DFT results

When a Sn2Cu(311) slab [Fm-3m] (t_film = 9.6 Å) is calculated with BEEF-vdW, the DOS near EF (about ±0.2 eV) is 0.444 states/eV per atom.
When a W2V(001) slab [I4/mmm] (t_film = 18.5 Å) is calculated with vdW-DF-cx, the DOS near EF (about ±0.2 eV) is 0.953 states/eV per atom.
We ran r2SCAN+SOC on an Al2WV3C2(11-20) slab [P3m1] (t_film = 7.3 Å) and found that its DOS near EF (about ±0.2 eV) is 0.536 states/eV per atom.
We ran v2-sregTM on an IrCrVSi(110) slab [F-43m] (t_film = 4.1 Å) (remark: doubtful) and found that its DOS near EF (about ±0.2 eV) is 0.671 states/eV per atom, its spin polarization near the Fermi level is -22.28 % and its largest on-site spin moment is 2.540 μ_B.
We ran DFT-PBEsol on Au2V4CN [P-3m1] and found that its DOS near EF (about ±0.2 eV) is 0.601 states/eV per atom, its arithmetic mean of the Voigt and Reuss shear moduli is 99.16 GPa, its VRH Young's modulus is 258.6 GPa, its elastic modulus C11 is 368.8 GPa, its elastic modulus C12 is 140.3 GPa and its elastic modulus C13 is 148.5 GPa.
When a SnPd7P2(110) slab [Fmmm] (t_film = 5.9 Å) is calculated with BEEF-vdW, the DOS near EF (about ±0.2 eV) is 0.491 states/eV per atom.
We ran DFT-PBEsol on a Cu7Rh3(110) slab [C2/m] (t_film = 3.5 Å) and found that its DOS near EF (about ±0.2 eV) is 1.354 states/eV per atom.
When a Pd4Ti(001) slab [I4/m] (t_film = 7.7 Å) is calculated with DFT-PBEsol, the DOS near EF (about ±0.2 eV) is 0.748 states/eV per atom.
When an Ag8Rh(001) slab [I4/mmm] (t_film = 8.1 Å) is calculated with hybrid DFT (HSE06) (remark: doubtful), the DOS near EF (about ±0.2 eV) is 0.226 states/eV per atom.
When CoFeSb4 [P2/m] is calculated with DFT-PBEsol, the DOS near EF (about ±0.2 eV) is 0.525 states/eV per atom, the spin polarization near the Fermi level is 1.16 % and the largest on-site spin moment is 0.555 μ_B.
We ran DFT-PBEsol on a Sn6Ru4Gd(100) slab [I-42m] (t_film = 10.2 Å) and found that its DOS near EF (about ±0.2 eV) is 0.674 states/eV per atom, its spin polarization near the Fermi level is -7.01 % and its largest on-site spin moment is 6.976 μ_B.
When the (11-20) surface of SrAl [R-3m] (11.2 Å film) is calculated with DFT-PBEsol, the DOS near EF (about ±0.2 eV) is 0.931 states/eV per atom.
We ran WC on a (001) slab of WV (slab thickness ca. 9 Å, Miller indices {110} in the underlying cubic lattice, Hf substitution at the outermost V positions) and found that its DOS near EF (about ±0.2 eV) is 0.994 states/eV per atom.
When the (11-20) surface of CaLaRh4In2 [P-6m2] (11.3 Å film) is calculated with DFT-PBEsol, the DOS near EF (about ±0.2 eV) is 0.734 states/eV per atom.
We ran PBEsol+D3(BJ) on Cu3Ge (copper germanide) [P63/mmc] and found that its DOS near EF (about ±0.2 eV) is 0.278 states/eV per atom.
When Pt4Cu3Sn [I4/mmm] is calculated with BEEF-vdW, the DOS near EF (about ±0.2 eV) is 0.334 states/eV per atom.
When a ZrSc5Sb6(010) slab [C2/m] (t_film = 18.4 Å) is calculated with hybrid DFT (HSE06), the DOS near EF (about ±0.2 eV) is 0.237 states/eV per atom.
When a Sn4Cu(100) slab [P4/nbm] (t_film = 6.3 Å) is calculated with DFT-PBEsol (remark: doubtful), the DOS near EF (about ±0.2 eV) is 0.417 states/eV per atom.
We ran DFT-PBEsol on the (110) surface of MoRhPt [I4mm] (9.7 Å film) and found that its DOS near EF (about ±0.2 eV) is 1.068 states/eV per atom.
We ran DFT-PBEsol on a ZnPt2ScSr(100) slab [I-4m2] (t_film = 4.2 Å) (remark: doubtful) and found that its DOS near EF (about ±0.2 eV) is 0.792 states/eV per atom.
When the (110) surface of Y5PdIn4 [P4/mmm] (9.9 Å film) is calculated with DFT-PBEsol, the DOS near EF (about ±0.2 eV) is 0.768 states/eV per atom.
We ran hybrid DFT (HSE06) on Co8N [Fm-3m] (remark: doubtful: the cells may be in different spin or electronic states, so their differences needn't come from the stated change) and found that its DOS near EF (about ±0.2 eV) is 0.355 states/eV per atom, its spin polarization near the Fermi level is -35.08 % and its largest on-site spin moment is 2.002 μ_B.
When Hf3N [R-3c] is calculated with r2SCAN+SOC, the DOS near EF (about ±0.2 eV) is 0.626 states/eV per atom.
We ran DFT (LDA) on a (001) slab of Nb (niobium) (~14 Å thick) and found that its DOS near EF (about ±0.2 eV) is 1.093 states/eV per atom.